Calculated properties

A Cl atom (bonded to B; one of 2 alike) of intact adsorbed BCl3 on (001) facet of monoclinic-phase HfO2, fluorinated to 7.6 bridging F per nm² (surface coverage 0.95 nm⁻²) was studied in r2SCAN on r2SCAN+rVV10 geometries (remark: one of several forms of this termination; the surface is metastable, as it has a lower form; partly dissociated, with a bond stretched by over 18%), where its atoms-in-molecules (AIM) charge on Cl in the ground state equals -0.70 e, its Bader atomic charge q(Cl) in the core-hole final state, hole charge counted equals 0.05 e and its number of electrons gained by the adsorbate on core-hole formation from Bader analysis, which overestimates the charge transfer equals 0.13.